DFT results

crystal & space group & system & method & remark & result & experiment \\
\hline
NaTaTe2 & P31m & - & r2SCAN+rVV10 & - & net magnetic moment 0.00 μB/atom & - \\
příbramite (CuSbSe2) & Pnma & - & r2SCAN+rVV10 & - & net magnetic moment 0.00 μB/atom & - \\
K$_2$NaNbF$_6$ & #87 & - & r2SCAN, with faces that a learned potential relaxed and DFT didn't & - & formation energy of a 5 nm particle, from slabs that a learned potential relaxed and DFT didn't -3.014 eV per atom & - \\
Lu$_2$HfSnS$_6$ & #12 & - & r2SCAN+rVV10 & - & density 5.63 g/cm³; energy above competing phases 44 meV/atom; cohesive energy 5.55 eV/atom & - \\
KGaSb$_4$Si$_2$Se$_{12}$ & #112 & - & r2SCAN+rVV10 & - & volume 29.1 Å³/atom & - \\
FeB & #63 & - & r2SCAN meta-GGA & - & density 6.88 g/cm³; energy above competing phases -50 meV/atom; cohesive energy 5.68 eV/atom; states at Fermi level 0.46 per eV per atom & FeB (Pnma): density 6.75 g/cm³ \\
Ruddlesden–Popper Sr$_3$Ti$_2$O$_7$(110) surface & - & - & r2SCAN meta-GGA & - & surface energy 1.08 J/m2 & - \\
LiCu$_2$SbO$_4$ & #15 & - & r2SCAN meta-GGA & - & density 5.64 g/cm³; energy above competing phases 50 meV/atom; cohesive energy 4.19 eV/atom & - \\
LiLa$_4$AlO$_8$ & #65 & - & r2SCAN meta-GGA & - & formation energy -3.47 eV/atom & - \\
BiNbO4 & P-1 & - & G₀W₀@r2SCAN (with r2SCAN's spin-orbit coupling added) & - & calculated least direct gap by G0W0 with spin-orbit coupling 4.01 eV; calculated excess of the least direct gap over the band gap by G0W0 with spin-orbit coupling 0.00 eV & - \\
C14 HfAl$_2$ & - & - & r2SCAN meta-GGA & - & formation energy -0.52 eV/atom & - \\
Sc$_{10}$Ru$_2$Sn$_5$ & #8 & - & r2SCAN meta-GGA & - & volume 22.2 Å³/atom & - \\
Ba$_3$(O$_2$)$_4$ & #12 & - & r2SCAN meta-GGA & - & volume 17.1 Å³/atom & - \\
Sc$_2$W$_2$C$_3$N & #166 & - & r2SCAN meta-GGA & - & shear modulus 135 GPa; Young's modulus 349 GPa & - \\
MoMn$_7$As$_2$ & #99 & - & r2SCAN meta-GGA & - & density 7.44 g/cm³; energy above competing phases 105 meV/atom; cohesive energy 3.51 eV/atom; states at Fermi level 0.60 per eV per atom & - \\
NaSrCaNF$_2$(0001) surface & #156 & - & r2SCAN meta-GGA & may be polar & surface energy 0.70 J/m2 & - \\
Sc$_2$NiCu$_3$ & #166 & - & r2SCAN meta-GGA & - & mean energy of a set of vacancies 1.16 eV & - \\
GaVO$_4$ & #12 & - & r2SCAN meta-GGA & - & mean surface energy of the equilibrium shape 0.40 J/m²; share of the equilibrium shape on its main form of face 66 %; flatness of the equilibrium shape 3.65; elongation of the equilibrium shape 1.02; sphericity of the equilibrium shape 0.67; formation energy of a 5 nm particle -2.239 eV per atom & - \\
Nd3Si6N11 & P-421m & - & HSE06 hybrid DFT & 4f levels left out & calculated least direct gap 2.97 eV & - \\
LaTiSbO$_6$ & #13 & H in an interstitial position & the study of a defect in HSE06 (on r2SCAN's structures) & - & interstitial hydrogen's donor level below the conduction-band bottom, by HSE06 0.76 eV; defect's acceptor level by HSE06, above the valence-band top 4.83 eV; defect's deepest level by HSE06, from the nearer band edge 0.76 eV & - \\
ordered Sr$_{0.25}$Ca$_{0.75}$Mn$_2$O$_4$ & #6 & - & r2SCAN+U & - & largest atomic moment 3.32 μB; magnetisation 0.00 T; lead of parallel spins over the best other order -33 meV per magnetic atom & - \\
Sr$_2$Ga(001) surface & #62 & - & r2SCAN meta-GGA & on (001), next to Sr & barrier to splitting gaseous CH4 in r2SCAN 0.95 eV; barrier to splitting adsorbed CH4 in r2SCAN 1.07 eV; transition-state energy for splitting CH4 in r2SCAN 0.95 eV & - \\
Al$_{6}$Co$_{8}$NaSb$_{2}$ & P4/mmm, no. 123 & - & r2SCAN, with faces that a learned potential relaxed and DFT didn't & - & formation energy of a 5 nm particle, from slabs that a learned potential relaxed and DFT didn't -0.197 eV per atom & - \\
Tl$_2$GeO$_3$ & #64 & - & r2SCAN meta-GGA & - & volume 19.0 Å³/atom & - \\
GdAlO3 perovskite & Pnma & - & r2SCAN meta-GGA & without LO-TO splitting & highest zone-center phonon frequency 748 cm-1 & - \\
Bi$_3$O$_2$S$_2$I & #104 & - & r2SCAN+D4 & - & formation energy -0.89 eV/atom & - \\
CaScAl$_3$O$_7$ & #9 & - & HSE06 hybrid DFT & - & complexity factor of the electrons in HSE06 1; electron mass in HSE06, in the lightest direction 0.46 mₑ; electron mass in HSE06, in the heaviest direction 0.53 mₑ; least vertical distance from the electrons' band to the next, near its edge, in HSE06 0.96 eV; assured complexity factor of the electrons in HSE06 1; assured density-of-states mass of the electrons in HSE06 0.49 mₑ & - \\
VP$_2$O$_7$(110) surface & #2 & - & r2SCAN meta-GGA & - & ionization energy 8.13 eV & - \\
Ba$_3$Hf$_2$O$_7$(001) surface & #139 & slab: large & the study of adsorption in HSE06 (starting from r2SCAN's structures) & - & adsorption energy of F by HSE06 0.93 eV & - \\
NbWO$_5$ & #15 & start: HSE06 & spin-polarised G₀W₀@HSE06 & - & margin from the conduction edge up to the lowest empty d level by G0W0 from HSE06 0.00 eV & - \\
Lu3CuSiS7 & P63 & - & r2SCAN meta-GGA & - & volume 19.4 Å³/atom & - \\
PtZn$_{15}$Sn$_8$Si$_8$P$_{32}$ & #81 & - & r2SCAN meta-GGA & - & bulk modulus 83 GPa & - \\